Simulation summary

Formula	Space group	System	Theory	Remark	Result
deposition of solid Pt by Pt(CH2CHCH2)2(g) + H2O2(g) → Pt(s) + 2 CH2CCH2(g) + 2 H2O(g)	-	-	CCSD(T) with measured sublimation enthalpies	-	reaction enthalpy ΔH at T = 298 K -2.03 eV
HfSiO4	I41/amd	B on Si's site next to N on O's site, charge +3, spin 1/2, about C1 symmetry, nucleus: Hf with 8 O at 2.06 to 2.59 Å, 3.37 Å from the atom with the most spin	PBEsol on HSE06 geometries	-	Voronoi spin population of the atom 0.019 electrons
V2AlC	P63/mmc	Cl_i migration, highest saddle on the three-dimensional diffusion path, nearest neighbours of Cl: 6 V, host C displaced from lattice positions	r2SCAN meta-GGA	rough, from a coarse k-mesh	defect relaxation volume 19.0 Å^3
amorphous InGaZnO4	-	Ga atom (neighbours O at 1.83, 1.83 and 1.87 Å; nearest metal Zn at 2.91 Å; 2.07 Å from the defect) at an O vacancy holding one H (charge 0; as H on metal; the missing O was bonded to 1 Ga and 3 Zn; nearest metals Zn at 1.7 Å, Zn at 1.9 Å, Ga at 2.1 Å, Zn at 2.2 Å and In at 3.4 Å)	r2SCAN meta-GGA	not checked against measurements; a learned potential made the glass; it may ionize in a larger cell; this method's Ga and In couplings were 30 to 70% too small in two measured radicals; the isotropic part lacks core polarization; this form is never the stable one in HSE06	⁶⁹Ga isotropic hyperfine coupling constant 504 MHz; principal value of A(⁶⁹Ga) with the smallest magnitude 471 MHz; ⁶⁹Ga hyperfine principal value (intermediate in magnitude) 474 MHz; largest-magnitude principal value of the ⁶⁹Ga hyperfine tensor 565 MHz
HfF4 surface with (100) orientation	-	ligand transfer F* + In(CH3)3 → CH3* + InF(CH3)2, which hands CH3 to a top Hf atom (originally bonded to 6 F), periodic surface cell, 1.52 nm² in area	rev-vdW-DF2//r²SCAN+rVV10	r2SCAN+rVV10 missed its lab check on barriers; a more strongly bound state lies off this path	effective barrier including desorption, defined as the largest rise from any state to a later state 1.76 eV
Si0.5Ge0.5(100)-(2×1) with the dangling bond of every dimer atom saturated by one H	-	C atom (in C2H5Zn; bonded to 3 H and C) of the adsorbed product of the step Si-H* + ZnEt2 → Si-ZnEt* + C2H6, adsorbed at a surface density of 0.82 × 10¹⁴ per cm²	r²SCAN on r²SCAN+rVV10 geometries	one random arrangement of the alloy; the product may have lower forms	initial-state Bader charge of C (no core hole) 0.04 e; Q_Bader of C (final state, incl. core-hole charge) -1.07 e; core-hole-induced increase in the adsorbate's Bader electron count (overestimates CT) 0.24
alpha-Al2O3	R-3c	complex formed by a substitutional Ca impurity at the Al site and a substitutional Zn impurity at the Al site, charge -1, spin 1/2, about C1 symmetry, nucleus: Al with 6 O at 1.82 to 1.97 Å, 1.97 Å from the atom with the most spin	DD-PBE0 on HSE06 geometries	the isotropic part lacks core polarization	²⁷Al isotropic hyperfine coupling constant -17.3 MHz; ²⁷Al anisotropic hyperfine constant b (A∥ = a + 2b) 0.49 MHz
polar orthorhombic Hf0.5Zr0.5O2 (space group Pca2_1) with 6.25% of the cations replaced by Y and 3.12% of the anions replaced by Cl	-	zero pressure, one Hf15Zr15Y2O62Cl2 SQS	DFT (PBEsol)	-	mean static relative permittivity at constant strain 24.7; εaa(0) at fixed strain, a being the long axis 21.7; strain-clamped static dielectric constant εbb 26.6; εcc(0) at fixed strain, c being the polar axis 25.6
the fifth transition state in the aqueous cleavage of the Si-O bond of SiF3-OTi(OH)3 (a cluster model of a silicate of Ti) by HF	-	3 further explicit waters, etchant at 1 mol/L, associative path; at this point: Si-O breaks	B3LYP-D4/C-PCM	-	d(Si–O) for the bond to the leaving group 2.630 Å; abs(ν_imag) 58 cm^-1
zinc blende GaAs	-	complex formed by a substitutional O impurity at the As site and a substitutional Sn impurity at the Ga site, charge +1, spin 1/2, about C3v symmetry, nucleus: As with 4 Ga at 2.45 to 2.46 Å, 6.26 Å from the atom with the most spin, mean of 3 alike	r²SCAN on HSE06 geometries	this charge is never the stable one	⁷⁵As NQCC 7.07 MHz; Voronoi spin population of the atom 0.022 electrons
Si(100)-p(2×2) + 3.4 S/nm², adsorbed on the bare buckled-dimer surface	-	reaction H2S(g) → S(surface) + H2(g), periodic surface cell, 1.18 nm² in area	r²SCAN+rVV10	this method missed its lab check on metals; a rebuilt layer, which a real surface needn't reach	average reaction energy from zero to this coverage -1.65 eV
bare θ-TaN(0001), ending in Ta	-	O atom (bonded to 3 Ta of the surface; one of 2 alike) of reacted MoO2Cl2 (split into ClMo (on Ta), 2 × O (on Ta) and Cl (on Ta)), coverage 1.12 per nm²	RPBE ΔSCF on r²SCAN+rVV10 geometries	its lab check passed, but had no case like this; the surface is metastable, as it has a lower form; other products may be lower	O 1s BE (vs. EF, one-point calibration to experiment) 530.47 eV